rhombohedral La2CoRhO6 (11-20) (space group R-3), 5.6 Å thick by HISS (remark: doubtful: this k-mesh is coarse for a metal) -> ionization potential 6.57 eV
Sc2S3, Se substituting for S (3-fold site) in a sheet, 1 in 21 by LDA -> ionization potential 7.06 eV